Computed values

Zr$_{3}$Zn$_{3}$Al$_{2}$ (Cmcm) / r2SCAN / ε$_{2}$ at 3 eV excluding the intraband (Drude) term: 12 / ε$_{2}$ at 5 eV excluding the intraband (Drude) term: 12
Sc$_{2}$CrGaC (P4/mmm) / r2SCAN / modulus of the chromium nuclear quadrupole coupling e²Qq/h: 52.6 MHz / highest Cr NQR frequency: 26.3 MHz / electric field gradient V$_{zz}$ at Ga: -2.79 ×10²¹ V/m² / asymmetry parameter η of the Ga EFG tensor: 0.00 / modulus of the gallium nuclear quadrupole coupling e²Qq/h: 11.6 MHz / highest Ga NQR frequency: 5.78 MHz
SrIrSiN (P4/nmm) / r2SCAN / electron occupation of the 5d subshell per iridium atom: 8.2 / centroid of the occupied Ir 5d PDOS (E$_{F}$ = 0): -3.47 eV / electron occupation of the 3p subshell per silicon atom: 2.3 / centroid of the occupied Si 3p PDOS (E$_{F}$ = 0): -4.86 eV / electron occupation of the 2p subshell per nitrogen atom: 4.6 / centroid of the occupied N 2p PDOS (E$_{F}$ = 0): -2.84 eV
ZrPtGa (P-62m) / r2SCAN / Drude plasma energy ħΩ_p: 3.23 eV / root-mean-square Fermi velocity: 5.79 ×10⁵ m/s / resistivity–mean free path product (ρλ): 27.8 ×10⁻¹⁶ Ω m² / smallest intraband plasma frequency: 0.82 eV / maximum Drude plasma frequency: 5.47 eV / ρ$_{0λ}$ along the best axis: 9.67 ×10⁻¹⁶ Ω m²
K$_{3}$TaTe$_{3}$S (R3m) / r2SCAN+rVV10 / effective mass of electrons in the (001) plane: 0.94 mₑ / effective electron mass in the c direction: 2.7 mₑ
Hf$_{6}$Zr$_{2}$Mn (P-62m) / r2SCAN / magnitude of the Mn spin magnetic moment with spin-orbit coupling: 3.72 μB
Zr$_{6}$CP$_{2}$ (C2/m) / r2SCAN / shortest Zr–C bond length: 2.25 Å / shortest Zr–P bond length: 2.70 Å
Ca2Ag3AlGe4 (P-4m2) / r2SCAN / real part of the relative permittivity at 633 nm: 3.7 / absorptive part ε$_{2}$ of the complex permittivity for 633 nm light: 16
NiPdAs$_{6}$ (C2/m) / r2SCAN / g(E$_{F}$): 0.54 per eV per atom
La$_{2}$YRhAl$_{3}$Si$_{2}$ (Amm2) / r2SCAN / average QTAIM charge of La: 1.34 e / average QTAIM charge of Y: 1.62 e / average QTAIM charge of Rh: -2.90 e / average QTAIM charge of Al: 0.87 e / average QTAIM charge of Si: -2.01 e
Sc$_{5}$Rh$_{6}$Zn (Immm) / r2SCAN / real part of the relative permittivity at 633 nm: -5.6 / absorptive part ε$_{2}$ of the complex permittivity for 633 nm light: 13
Sr2Mn(PO4)(P2O7) (P21/c) / r2SCAN+U / stiffness matrix element C$_{46}$: 1.7 GPa
Th$_{5}$GeSb$_{4}$ (I4/m) / r2SCAN+rVV10 / average QTAIM charge of Th: 1.72 e / average QTAIM charge of Ge: -1.95 e / average QTAIM charge of Sb: -1.66 e
Rb$_{2}$LiScF$_{6}$ (Fm-3m) / r2SCAN / average electron effective mass: 16.00 mₑ
Rb$_{4}$IrO$_{4}$ (I4/m) / r2SCAN shifted to the HSE06 gap / refractive index n (λ → ∞): 1.89 / electronic contribution to the dielectric constant: 3.56 / refractive index at a wavelength of 589 nm: 1.97 / long-wavelength birefringence: 0.234 / birefringence at 589 nm: 0.277 / threshold energy for direct absorption of 1 per micrometer: 2.46 eV
Tl$_{2}$CdTiO$_{4}$ (Pmn2$_{1}$) / r2SCAN+rVV10 / E$_{f}$: -1.8 eV atom⁻¹